{"compound": "(110) Heusler TaCo2Al surface", "system": "8.3 Å slab", "method": "HISS", "DOS near E_F (about ±0.2 eV) [states/eV per atom]": 0.255, "DOS spin polarization near E_F [%]": 39.76, "maximum local spin moment [μ_B]": 1.639}